We ran GGA-PBEsol on WVGeSi3 (space group Amm2, No. 38) (remark: without LO-TO splitting) and found that its highest Γ-point phonon frequency is 416 cm⁻¹.
We ran MACE-MPA-0+D3(BJ) (machine-learned potential) on MgNbVO2F8 (space group Cm, No. 8) (uniaxially strained by +3.6% along [100]) and found that its mean atomic volume is 17.0 Å^3/atom.